Calculated properties

r²SCAN+rVV10 run on monoclinic Na2H2P2O7·6H2O(11-1) surface (C2/c) finished: surface energy per unit area = 0.36 J/m2
HSE06 run on tetragonal CsCd4As3 (P4/mmm) finished: calculated E_g (direct) = 0.82 eV, density = 5.90 g cm⁻³, energy relative to competing phases = -16 meV per atom
r²SCAN+U run on triclinic GeV3O9 (P-1) finished: average volume per atom = 13.4 A^3/atom
r²SCAN run on ZrCd7 (Fm-3m), (100) surface finished: surface energy per unit area = 0.84 J/m2
r²SCAN+U run on rhombohedral Mg2MnWO6 (R3) finished: maximum on-site magnetic moment = 4.10 μB, μ_0M_s = 0.00 T, energy advantage of parallel spin alignment over the best alternative arrangement = -3 meV per magnetic atom
r²SCAN run on cubic Nb3Al3C (Fd-3m) finished: average volume per atom = 14.7 A^3/atom
r²SCAN run on YNiO3 (Pnma) finished: density = 6.18 g cm⁻³, energy relative to competing phases = -52 meV per atom
r²SCAN run on tetragonal BaAu3Ge (P4/nmm) finished: bulk modulus B_0 = 73 GPa
the RPA on formation and cohesion (on r²SCAN's orbitals) run on cubic YMgCu4 (F-43m) finished: RPA cohesive energy = 3.34 eV/atom, formation energy E_f at the RPA level = -0.226 eV/atom
HSE06 run on tetragonal Li2CaSiO4 (I-42m) finished: calculated E_g (direct) = 7.73 eV
HSE06 run on trigonal LaCrTeO6 (P-31c) finished: heat of formation = -2.23 eV/atom
r²SCAN run on Ca3GaN (Pm-3m) finished: magnetic moment per atom = 0.00 μ_B/atom